First-principles data

## conversion of adsorbed Si2H6 to adsorbed SiH3SiH2 plus adsorbed hydrogen on Ir(211) covered beforehand by 1.6 hfac per nm², 1.82 nm² cell, hfac: hexafluoroacetylacetonate
harmonic transition-state theory on RPBE//rev-vdW-DF2 results
remark: it may split as it lands; the reactant is unbound in this method, so this means little
log10 of the rate constant of the forward reaction in s⁻¹ at 200 °C: 1.4
log10 of the rate constant of the forward reaction in s⁻¹ at 300 °C: 3.0
log10 of the rate constant of the forward reaction in s⁻¹ at 400 °C: 4.2

## reaction Ru(cymene)(tmm)* → Ru(cyclo[C(C(CH3)2)CHCHC(CH3)CHCH])(tmm)* + H* on Ru(0001) precovered with 5.0 O per nm², 1.59 nm² cell, cymene: p-cymene, tmm: trimethylenemethane
harmonic transition-state theory on RPBE//rev-vdW-DF2 results
remark: may be too fast, as any rise to the separated fragments isn't counted; the reactant is unbound in this method, so this means little
log10 of the rate constant of the forward reaction in s⁻¹ at 200 °C: 6.1
log10 of the rate constant of the forward reaction in s⁻¹ at 300 °C: 7.4
log10 of the rate constant of the forward reaction in s⁻¹ at 400 °C: 8.3

## reaction Rh(acac)(cod)* → Rh(cod)* + acac* on Rh(100), acac: acetylacetonate, cod: 1,5-cyclooctadiene
harmonic transition-state theory on r2SCAN+rVV10//rev-vdW-DF2 results
remark: the same calculation in rev-vdW-DF2 missed its lab check on barriers
log10 of the rate constant of the forward reaction in s⁻¹ at 200 °C: 5.9
log10 of the rate constant of the forward reaction in s⁻¹ at 300 °C: 7.3
log10 of the rate constant of the forward reaction in s⁻¹ at 400 °C: 8.2
log10 k_b (s⁻¹ per site, unit coverages) at 300 °C: 5.0
common logarithm of the reaction probability per molecule striking the surface from the gas at 300 °C: 0.0

## Mo(N(CH3)2)4* -> Mo(CH3NCH2)(N(CH3)2)3* + H* on Mo(321) with 10.8×10¹⁴ NH cm⁻² preadsorbed, supercell area of 1.67 nm²
harmonic transition-state theory on optB88-vdW//rev-vdW-DF2 results
remark: the same calculation in rev-vdW-DF2 missed its lab check on clean surfaces' barriers; may be too fast, as any rise to the separated fragments isn't counted
log10 of the rate constant of the forward reaction in s⁻¹ at 200 °C: 3.7
log10 of the rate constant of the forward reaction in s⁻¹ at 300 °C: 5.1
log10 of the rate constant of the forward reaction in s⁻¹ at 400 °C: 6.1
common logarithm of the reaction probability per surface collision from the gas phase at 300 °C, layer blocking not included: -5.0